We ran ωB97X-D3(BJ) on the gas-phase protonolysis TS for TiBr₂Cl₂ + HCl → TiBrCl₃ + HBr (via the spin-singlet route) and found that its imaginary frequency magnitude is 475 1/cm and its net Hirshfeld charge on the first reactant moiety is -0.04 e.